First-principles data

- (110)-oriented Pd5Sn2 surface (space group Ibam), slab thickness = 11.5 Å: DFT-HSE06 density of states within about 0.2 eV of the Fermi level 0.342 states/eV per atom
- (110)-oriented Ta4MoCr surface (space group P4/mmm), slab thickness = 8.9 Å: HSE03 density of states within about 0.2 eV of the Fermi level 0.684 states/eV per atom
- (010)-oriented LaCo2Ga5 surface (space group Immm), slab thickness = 17.1 Å: DFT-PBEsol density of states within about 0.2 eV of the Fermi level 0.539 states/eV per atom
- (010)-oriented Y3CoTe surface (space group P21/m), slab thickness = 9.7 Å: DFT-r2SCAN density of states within about 0.2 eV of the Fermi level 0.846 states/eV per atom
- Pt5Ni, (010) thin film, about 12 Å thick, with copper in place of the outermost platinum: DFT-HSE06 (remark: doubtful) density of states within about 0.2 eV of the Fermi level 0.322 states/eV per atom
- (110)-oriented YbAu2 surface (space group I4/mmm), slab thickness = 10.3 Å: DFT-r2SCAN (remark: doubtful) density of states within about 0.2 eV of the Fermi level 4.115 states/eV per atom
- (100)-oriented Sc3NiC4 surface (space group Immm), slab thickness = 6.8 Å: DFT-PBEsol density of states within about 0.2 eV of the Fermi level 0.633 states/eV per atom
- CaPdPtGe2 (space group I-4m2): DFT-HSE06 density of states within about 0.2 eV of the Fermi level 0.407 states/eV per atom
- (001)-oriented MgRuO4 surface (space group P2/c), slab thickness = 12.6 Å: DFT-r2SCAN density of states within about 0.2 eV of the Fermi level 0.587 states/eV per atom
- SiC (carborundum) (space group Cm): DFT-r2SCAN density of states within about 0.2 eV of the Fermi level 0.135 states/eV per atom
- (110)-oriented CoAg2Al2 surface (space group I4mm), slab thickness = 14.6 Å: optB88-vdW density of states within about 0.2 eV of the Fermi level 0.543 states/eV per atom, spin polarisation near the Fermi level -17.92 %, largest spin moment on one atom 0.999 μB
- Rh2Au3Zn4 (space group P-3m1), (10-10) surface, 3.7 Å film: DFT-PBEsol (remark: doubtful) density of states within about 0.2 eV of the Fermi level 0.375 states/eV per atom
- HfPdSi2 (space group Pmc21): DFT (LDA) density of states within about 0.2 eV of the Fermi level 0.498 states/eV per atom
- TaV2N (space group C2/m): DFT (LDA) density of states within about 0.2 eV of the Fermi level 0.615 states/eV per atom, mean Fermi velocity 3.113 10⁵ m/s
- Pt2Ag, (11-20) thin film, roughly 12 Å in thickness, a {110} face of the cubic parent, outermost silver substituted with gold: DFT-r2SCAN density of states within about 0.2 eV of the Fermi level 1.093 states/eV per atom
- (110)-oriented CsCl-type MgTb surface, slab thickness = 8.0 Å: LDA (VWN) density of states within about 0.2 eV of the Fermi level 8.045 states/eV per atom, spin polarisation near the Fermi level -85.95 %, largest spin moment on one atom 5.858 μB
- (001)-oriented TaRhSi surface (space group Pnma), slab thickness = 10.9 Å: DFT (LDA) density of states within about 0.2 eV of the Fermi level 0.664 states/eV per atom
- (11-20)-oriented ordered Zr0.75Ti0.25As surface (space group P3m1), slab thickness = 5.6 Å: DFT (LDA) density of states within about 0.2 eV of the Fermi level 0.552 states/eV per atom
- MgZrSb (space group P4/nmm), (100) surface, 10.8 Å film: HSE12+SOC density of states within about 0.2 eV of the Fermi level 0.295 states/eV per atom
- CoNi4Cu3 (space group P3m1): DFT-r2SCAN density of states within about 0.2 eV of the Fermi level 0.857 states/eV per atom, spin polarisation near the Fermi level -65.31 %, largest spin moment on one atom 1.892 μB
- Hf2NbCN2 (space group I4mm), (110) surface, 6.7 Å film: DFT-r2SCAN density of states within about 0.2 eV of the Fermi level 0.273 states/eV per atom
- Ni3Si (trinickel silicide) (space group I4/mmm), (100) face, slab thickness = 5.2 Å: DFT-r2SCAN density of states within about 0.2 eV of the Fermi level 1.146 states/eV per atom
- HfTa2Mn3, (110) thin film, about 9 Å thick, with cobalt in place of the outermost manganese: DFT-r2SCAN density of states within about 0.2 eV of the Fermi level 0.472 states/eV per atom
- (0001)-oriented ScTi3In3 surface (space group P63/m), slab thickness = 11.7 Å: r2SCAN+D3(BJ)-ATM density of states within about 0.2 eV of the Fermi level 1.016 states/eV per atom
- (10-11)-oriented Co2ZnSn4 surface (space group R-3m), slab thickness = 3.6 Å: optPBE-vdW (remark: doubtful) density of states within about 0.2 eV of the Fermi level 0.839 states/eV per atom
- ZrMoGe (space group Pnma), (010) surface, 7.1 Å film: r2SCAN+SOC density of states within about 0.2 eV of the Fermi level 0.557 states/eV per atom
- (010)-oriented Pd3Ge surface (space group Pnma), slab thickness = 3.9 Å: DFT-PBEsol density of states within about 0.2 eV of the Fermi level 0.506 states/eV per atom
- SrCa2Pd2 (space group P4/mbm): WC (remark: doubtful) density of states within about 0.2 eV of the Fermi level 0.317 states/eV per atom
- (001)-oriented IrCo6Ni5 surface (space group Immm), slab thickness = 10.4 Å: DFT-r2SCAN density of states within about 0.2 eV of the Fermi level 0.903 states/eV per atom, spin polarisation near the Fermi level -64.86 %, largest spin moment on one atom 2.143 μB
- RhZn, (110) thin film, about 10 Å thick, with nickel in place of the outermost rhodium: DFT-HSE06 density of states within about 0.2 eV of the Fermi level 0.338 states/eV per atom
- Si5C3 (space group P3m1): DFT-PBEsol density of states within about 0.2 eV of the Fermi level 0.217 states/eV per atom
- (100)-oriented La2Ni2Au surface (space group Cmmm), slab thickness = 7.8 Å: MGGAC density of states within about 0.2 eV of the Fermi level 0.778 states/eV per atom